First-principles data

[r2SCAN+rVV10] InMgYTe3 (space group Cmcm): mean Bader basin volume (Y) = 16.6 Å³, mean Bader basin volume (Mg) = 6.9 Å³, mean Bader basin volume (In) = 30.5 Å³, mean Bader basin volume (Te) = 46.6 Å³
[r2SCAN+rVV10] PtY4Te2Se (space group P2/m): interband ε2 (0.5 eV) = 40, interband ε2 (0.75 eV) = 26, interband ε2 (1 eV) = 12, interband ε2 (1.25 eV) = 7.4, interband ε2 (1.5 eV) = 5.1, interband ε2 (2 eV) = 4.8
[r²SCAN] CaZnIn2 (space group Cmcm): width of hyperbolic range = 0.00 eV, mean interband ε2 from 800 to 2500 nm = 34
[r²SCAN] Ag3Sc3HfS8 (space group C2/m): elastic constant (C44) = 4.4 GPa, elastic constant (C55) = 12.8 GPa, elastic constant (C66) = 42.9 GPa, elastic constant (C15) = -21.6 GPa, elastic constant (C25) = -7.4 GPa, elastic constant (C35) = -31.1 GPa